First-principles data

Crystal; Symmetry; Case; Theory; Remark; Result
amorphous In-Zn-O with In:Zn = 5:1; -; "O atom (bonded to 1 In and 3 Zn; 3.27 Å from the defect) at an O vacancy (charge 0; the missing O was bonded to 3 In and 1 Zn; nearest metals In at 2.0 Å, In at 2.2 Å, In at 2.5 Å, Zn at 3.3 Å and In at 3.5 Å)"; DFT-r2SCAN; "such values missed their lab check; a learned potential made the glass; it may ionize in a larger cell"; "nuclear quadrupole coupling constant C_Q of ¹⁷O 2.75 MHz; EFG asymmetry parameter η 0.82"
cubic Y2O3; Ia-3; Zr on Y's site next to interstitial H, charge -1, spin 1/2, on the Y site with 6 O at a mean 2.28 Å, about C1 symmetry, nucleus: Zr with 6 O at 2.15 to 2.26 Å, part of the defect and with the most spin; r²SCAN on HSE06 geometries; "hardly checked against measurements for such a metal; much of the isotropic part may be the PAW potential's error; the isotropic part is numerically unsure by about 3 MHz; the orbital term is left out, and may be large; the isotropic part lacks core polarization; in a test radical the isotropic part was over 25% off the all-electron value"; isotropic ⁹¹Zr HFCC -57.4 MHz
one adsorbed iron atom at a step with a triangular microfacet (B type) on the (111) surface of rhodium; -; -; transition-state theory on r²SCAN+rVV10 with PBEsol's prefactor; "this method missed its lab check on barriers; the slab's magnetism may be an artefact; the prefactor is assumed, and may be tenfold off"; "exchange rate per path for step descent at 25 °C 1.7e+06 s⁻¹; exchange rate per path for step descent at 100 °C 3.1e+07 s⁻¹; exchange rate per path for step descent at 250 °C 8.1e+08 s⁻¹; exchange rate per path for step descent at 400 °C 4.9e+09 s⁻¹"
clean AlN(101̄0); -; "C atom (in C2H6N; bonded to 3 H and N; C-N 1.45 Å; one of 2 alike) of reacted Sn(NMe2)4 (split into C4H12N2Sn (on Al and N), C2H6N (on Al and N) and C2H6N (on Al)), coverage 0.59 × 10¹⁴ cm⁻²"; r²SCAN+rVV10; other products may be lower; "d_min(C–H) 1.10 angstrom; distance from C to its farthest bonded H neighbor 1.12 angstrom; z coordinate relative to the highest non-hydrogen atom of the slab without adsorbate 2.4 angstrom"
Zn₂SnO₄ (P₄₁₂₂):Mo_Zn 6.25%, 1.5×10²¹ cm⁻³; -; uncharged dopants in a regular array, each next to 6 oxygen atoms, r2SCAN lattice as before doping, SOC ignored; DFT-r2SCAN; the same calculation in HSE06 missed its lab check; "optical bandgap increase with E_F raised rigidly in the undoped host bands to give the same electron count 1.375 eV; electron optical mass (pristine host, rigid-band model, same carrier concentration) 0.471 m_e; unscreened plasma energy of the undoped host in the rigid-band approximation at the same electron concentration 2.13 eV"
zircon-type hafnium orthosilicate; -; H–Y defect pair (Hᵢ–Y_Hf), charge +1, spin 1/2, about C1 symmetry, nucleus: O with 1 Si at 1.60 Å and 2 Hf at 2.12 to 2.26 Å, 2.63 Å from the atom with the most spin; DFT-HSE06; -; "¹⁷O hyperfine coupling (A_xx + A_yy + A_zz)/3 -1.51 MHz; ¹⁷O anisotropic hfi parameter (A∥ − a)/2 -6.46 MHz; integrated spin magnetization in the atom's Voronoi volume 0.035 electrons; PAW-sphere p spin population of the atom 0.032 electrons"
bare RuAl(110); -; "surface Al atom (bonded to 6 Ru and 3 Al, and to Ru of the adsorbate; 0.1 Å below the adsorbate-free surface's top heavy atom; one of 2 alike) beside intact adsorbed (2,4-dimethylpentadienyl)(ethylcyclopentadienyl)ruthenium, coverage 1.00 per nm²"; r²SCAN on r²SCAN+rVV10 geometries; partly dissociated, with a bond stretched by over 18%; "ground-state QTAIM charge of Al 1.81 e; QTAIM charge of Al in the presence of the core hole, including the hole's charge 0.36 e; spread of the Al 2p3/2 initial-state shifts across like atoms (highest minus lowest) 0.10 eV"
amorphous In-Ga-Zn-O (In:Ga:Zn = 1:3:2); -; "H atom (neighbours In at 1.80 Å (which has 4 O), Zn at 2.13 Å (4 O); nearest O at 2.49 and 2.62 Å) at an O vacancy with one H 2.4 Å away (charge 0; as H on metal; the missing O was bonded to 2 In, 1 Ga and 1 Zn; the metals nearest to the vacant site are In at 2.0 Å, In at 2.1 Å, Ga at 2.2 Å, Zn at 2.5 Å and Zn at 3.6 Å)"; HSE06 on r²SCAN geometries; "a learned potential made the glass; this form is never the stable one in HSE06"; integrated s spin density within the atom's PAW sphere 0.006 electrons
an extra F atom in amorphous Hf41Si11N48; -; mean over cells, most stable site half filled in equilibrium with ideal F2 gas; PBEsol on rescaled r²SCAN geometries; "not checked against measurements; a most stable site has a host atom moved to another place, and a lower one may have been missed; a learned potential made the glass"; "log₁₀ P (gas pressure P in bar) at 25 °C -156.8; log₁₀ P (gas pressure P in bar) at 100 °C -123.7; log₁₀ P (gas pressure P in bar) at 400 °C -65.0"
reaction NiCl* → Ni* + Cl* on Ni/Si-terminated NiSi(010) (axes b < a < c); -; -; harmonic transition-state theory on r²SCAN+rVV10//rev-vdW-DF2; "the same calculation in rev-vdW-DF2 missed its lab check on barriers; the saddle has no imaginary mode on a rigid slab; the saddle is mainly another motion than the bond's breaking"; "200 °C forward rate constant, log10(k/s⁻¹) 11.2; 300 °C forward rate constant, log10(k/s⁻¹) 11.4; 400 °C forward rate constant, log10(k/s⁻¹) 11.6; log10 of the reverse rate constant in s⁻¹ at 300 °C, per site at unit coverages 9.6"
dinickel silicide (Ni₂Si); Pnma; K substituting for Ni, energetically preferred site among the inequivalent ones; DFT-r2SCAN; not checked against measurements; K impurity formation energy, referenced to bulk K and bulk Ni 6.48 eV
α-cristobalite SiO2(101) with 4.9 Cl per nm²; -; "etch step (*O)SiCl3 + HF(g) → *OH + SiCl3F(g) (HF breaking the last Si-O back bond; once the site has reacted with 2 HCl), 1.63 nm² cell"; HSE06-D3(BJ)//r²SCAN+rVV10; r2SCAN+rVV10 missed its lab check on barriers; "activation energy from the adsorbed state 0.88 eV; relative TS energy (separated reactants = 0) 0.65 eV; reverse barrier height measured from the adsorbed product state 0.99 eV; overall activation energy (maximum energy rise from any state to any later state, desorption included) 0.88 eV"
BN; P63mc; wurtzite structure, in tension along [10-10], other stresses relaxed; DFT-r2SCAN; -; "stored elastic energy at 11.2% elongation 169.6 meV/atom; stored elastic energy at 11.9% elongation 184.4 meV/atom; stored elastic energy at 12.5% elongation 198.9 meV/atom"
a bilayer of WSiGeN4 (N-Ge-N-W-N-Si-N from the bottom) on WSiGeN4 (N-Si-N-W-N-Ge-N from the bottom) in AbBcBbA BcCaCcB stacking; -; sites lettered from the bottom, anions in capitals; r²SCAN+rVV10; not checked against measurements; "zone-center VBM energy with the top-side vacuum level set to zero -4.880 eV; wavefunction weight on layer 1 from the bottom at the valence band edge E_v 69 %; wavefunction weight on layer 2 from the bottom at the valence band edge E_v 31 %; E_CBM(K) − E_vac (top side) -3.245 eV; fraction of the CBM state localized on layer 1 from the bottom 0.00 %; fraction of the CBM state localized on layer 2 from the bottom 100 %"
the gas-phase dissociation SiCl3(hfac)⁺ → SiCl2(hfac) + Cl⁺; -; hfac: hexafluoroacetylacetonato; ωB97M-V//ωB97X-D3(BJ); not checked against measurements; D(0 K) 5.36 eV
gas-phase dissociative ionization e⁻ + NbF4(OtBu) → NbF4⁺ + OtBu + 2 e⁻; -; -; PBE0-D3(BJ)//ωB97X-D3(BJ); not checked against measurements; thermochemical threshold at 0 K 12.16 eV
amorphous In-Ga-Zn-O (In:Ga:Zn = 1:3:6); -; O atom (bonded to 1 In, 2 Ga and 1 Zn at 1.84 to 2.40 Å), quenched sample no. 8, free of defects; DFT-r2SCAN; "such values missed their lab check; a learned potential made the glass; the sign means little, as η is near 1"; "nuclear quadrupole coupling constant C_Q of ¹⁷O -4.02 MHz; EFG asymmetry parameter η 0.98"
O₂ on Cl/Ir(111) at an Cl precoverage of 7.8 atoms/nm²; -; A = 1.03 nm²; rev-vdW-DF2; "the layer rearranges into a higher form than its reference, and a lower one may exist; the search may have missed a lower arrangement of the layer"; "net Bader charge of the adsorbate -0.65 e; work function shift upon adsorption 0.14 eV; upper end of the adsorbate's harmonic vibrational spectrum 707 cm-1"
defective α-AlF₃(011̄2) surface with one AlF₃ added as an ad-unit; -; reaction Al(OH)* + 2 F* → AlF2(OH)(g) at the added Al atom (originally bonded to 5 F), cell area 1.92 nm²; RPBE//r²SCAN+rVV10; not checked against measurements; E_des of the etch product 2.11 eV
bare Cu2O(111); -; recoil ejection of O from the surface, kick along the outward normal to the O atom, which has 4 O-Cu bonds to the surface and lies 1.14 Å below the highest atom, 1.24 nm² cell at 0 K; r²SCAN molecular dynamics; not checked against measurements; "critical recoil energy 7.26 eV; threshold recoil energy divided by the unrelaxed removal energy 1.08"
elementary step WO(C₂H₅)F₃* + * → WOF₃* + C₂H₅* on W(110); -; -; RPBE//rev-vdW-DF2; -; barrier height from the adsorbed reactant to the transition state 0.66 eV
amorphous In-Ga-Zn-O (In:Ga:Zn = 2:2:1); -; O atom (neighbours Ga at 1.95 Å (which has 5 O), Ga at 2.05 Å (5 O), In at 2.19 Å (5 O), In at 2.29 Å (6 O)), undefected host, quenched structure no. 7, broadening width 1 eV, energies corrected to reproduce the experimental peak in ZnO; r²SCAN with a full core hole; "not checked against measurements; a learned potential made the glass"; "X-ray absorption cross-section σ at O K-edge peak 1 of 3 1.25 Mb; O K-edge XANES peak height (absolute cross section, 2nd of 3 peaks) 0.71 Mb; σ_abs at the 3rd of 3 O K-edge peaks 0.62 Mb"
ruthenium monosilicide (RuSi); Pm3̄m; freestanding NW (wire axis ∥ [110], D = 0.96 nm), wire stoichiometry Ru₁₂Si₁₂, 24 atoms in the 1D unit cell; PBEsol on rescaled r²SCAN geometries; -; DOS at E_F 0.371 states/(eV atom)
cobalt (Co); P6₃/mmc; step edge parallel to [0001] between (101̄0) terraces, one-layer step derived from non-reconstructed vicinal (41̄3̄0), 8.6 Å terraces capped by a narrowly spaced plane pair, energetically preferred edge termination at the PBEsol level, its lowest-coordination site being Co with 7 nearest neighbors, mean value for Co atoms having 10 neighbors inside a 2.92 Å radius; DFT-PBEsol; -; "displacement Δz from the ideal bulk site along the outward normal of the vicinal surface 0.01 angstrom; average bond length change relative to bulk -0.5 %; centre of the occupied d band (ε_d − E_F) -2.17 eV; atomic moment μ_at 1.67 μ_B"
aqueous cleavage of the Si-N bond of Si(SiH3)3-NHSiH3 (a cluster model of silicon-rich nitride) by water; -; associative pathway in pure water, 3 extra explicit H2O; ωB97M-V/SMD//B3LYP-D4; "this method missed its lab check; ωB97M-V's Si-N barriers are far below those from measured etch rates"; "contribution of the gas-phase electronic energy to Δ‡G at T = 25 °C 70.7 kJ mol⁻¹; continuum solvation contribution to the Gibbs energy of activation at 25 °C -24.3 kJ mol⁻¹; vibrational zero-point term in the activation Gibbs energy at T = 25 °C 6.2 kJ mol⁻¹; thermal enthalpy correction to ΔG‡ (excluding ZPE) at 25 °C -2.7 kJ mol⁻¹; -TΔS term in the Gibbs free energy barrier at 25 °C 52.3 kJ mol⁻¹"
reaction NH* → H* + N* on Al/Co-terminated CoAl(110) precovered with 14.3 Al per nm²; -; A = 0.91 nm²; optB88-vdW//rev-vdW-DF2; "not checked against measurements; the surface itself rearranges"; energy of reaction with all species adsorbed separately -0.20 eV
monoclinic hafnia; -; vacancy–W defect pair (V_Hf–W_Hf), net magnetization 0 μB (q = 0), 1 μB (q = -1); DD-r²SCAN; "one charge is never the lowest (negative U); the host also self-traps holes; such values missed their lab check"; E_opt (vertical), hole photoionization to the valence band from charge 0 5.00 eV
hydroxylated anatase TiO₂(001) at a terminal OH coverage of 4.7 nm⁻²; -; "C atom (in C3H8O2Ti; bonded to H, O and 2 C) of the adsorbed product of the step (O)2Ti(OiPr)2* + H2O → (O)2Ti(OH)(OiPr)* + iPrOH (earlier: Ti(OiPr)4 binds at O-H and loses OiPr as iPrOH, then the grafted group loses OiPr as iPrOH to another O-H), coverage 0.78 × 10¹⁴ cm⁻²"; PBEsol ΔSCF on r²SCAN+rVV10 geometries; "not checked against measurements; the real surface's full reconstruction is left out; the product may have lower forms"; core-level C 1s binding-energy shift (relative to C bonded to H, O and 2 C in gaseous Ti(OiPr)4) -0.17 eV
reaction Al(C2H5)3* → Al(C2H5)2* + C2H5* on Al-terminated γ-TiAl(110) precovered with 7.3 Br per nm²; -; A = 1.37 nm²; RPBE//rev-vdW-DF2; "the layer has a lower arrangement that the search missed; the saddle has no imaginary mode on a rigid slab; the surface itself rearranges; may include a further rebuilding of the surface; the saddle is mainly another motion than the bond's breaking; the clean surface's value is doubtful; it binds differently on the clean surface"; TS energy shift, covered minus clean surface, gas-referenced 0.31 eV
oxygen vacancy with added NH near the interface of orthorhombic Hf₀.₅Zr₀.₅O₂(100) on amorphous SiO₂; -; located 0.3 Å inside the orthorhombic Hf₀.₅Zr₀.₅O₂ layer from interface 1; DFT-HSE06; "one site in one model; the passivant doesn't stay bonded at the defect; the defect moves or rebonds away from this site; its depth differs with its charge; this method missed its lab check"; 14N isotropic hyperfine interaction at the main spin-bearing atom, charge state +4 27.8 MHz
aqueous equilibrium [Ce(C₁₀H₁₂N₂O₈)(H₂O)₂]⁻ ⇌ [Ce(C₁₀H₁₂N₂O₈)(OH)]²⁻ + H₂O + H⁺; -; ligand, in any protonation state: ethylenediaminetetraacetate; ωB97M-V/SMD//B3LYP-D4 with 12 explicit outer waters; "this method missed its lab check; the method's mean absolute error on like measurements is 1.6 log units"; "dissociation constant (pKa, 25 °C) 13.3; ΔG°_rxn(25 °C) 75.7 kJ mol⁻¹"
zinc-blende gallium(III) arsenide; F4̄3m; Co substituting for Ga, charge -1, spin 3/2, about Td symmetry, nucleus: As with 4 Ga at 2.45 to 2.46 Å, 10.12 Å from the atom with the most spin, mean of 12 alike; r²SCAN on HSE06 geometries; "the isotropic part lacks core polarization; in a test radical the isotropic part was over 25% off the all-electron value"; "A_iso(⁷⁵As) 2.32 MHz; axial hyperfine interaction parameter b for ⁷⁵As (where A∥ = a + 2b) 0.26 MHz"